compound & space group & system & functional & theoretical smallest direct gap [eV] \\
\hline
WMoTe4 & Cm & two-dimensional crystal, N = 3 layers & rev-vdW-DF2 & 0.932 \\